First-principles data

Compound, Symmetry, Case, Theory, Result
tetragonal CaCuF₄, I4/mcm, -, r2SCAN+U, energy of formation -3.09 eV/atom
monoclinic K₅Pb₃CuI₁₂, Pm, -, HSEsol, density 4.10 g/cm³; energy above competing phases 26 meV/atom
KAs, Cmcm, -, HSE06+D3, density 3.37 g/cm³; energy above competing phases 50 meV/atom
Sr2BeSb2, Ibam, temperature: 300, "Boltzmann equation in PET-MAD, on a structure that the potential relaxed and DFT didn't", share of the lattice thermal conductivity that is tunnelling between modes at 300 K by the Boltzmann equation in a learned potential 3.93 %; share of the heat-carrying phonons' scattering that is by four-phonon collisions at 300 K by the Boltzmann equation in a learned potential 12.6 %; free path beyond which half of the heat is carried at 300 K by the Boltzmann equation in a learned potential 15.7 nm; lattice thermal conductivity along a at 300 K by the Boltzmann equation in a learned potential 2.64 W/(m K); lattice thermal conductivity along b at 300 K by the Boltzmann equation in a learned potential 3.41 W/(m K); lattice thermal conductivity along c at 300 K by the Boltzmann equation in a learned potential 3.83 W/(m K)
Sr8SiTe5Br2, I4/mmm, -, r2SCAN+rVV10, energy of formation -1.79 eV/atom
trigonal Na₂Sc₃Te₄, P-3m1, -, r2SCAN+rVV10, shear modulus 14 GPa; Young's modulus 35 GPa
hexagonal RbSc₂Hf₅N₈, P6₃/mmc, -, r²SCAN, density 9.75 g/cm³; energy above competing phases 15 meV/atom; cohesive energy 6.80 eV/atom; states at Fermi level 0.19 per eV per atom
tetragonal Ta₄Pt₅Sn₅, I-4, -, r²SCAN, net moment 0.00 μB/atom
cubic Mg₃CdTe₄, P-43m, -, HSE06+D3, energy of formation -0.84 eV/atom
monoclinic KTaW₂Te₃, P2₁/m, -, r2SCAN+rVV10, shear modulus 20 GPa; Young's modulus 50 GPa
tetragonal TaAg₆Al₂, I4/mmm, (109) surface plane, the study of adsorption in HSE06+D4 (starting from r2SCAN's structures), adsorption energy of O by HSE06+D4 -1.93 eV
rhombohedral Na₁₂Fe₁₂Te₇SeO₄₈, R-3, -, HSE, theoretical band gap 3.67 eV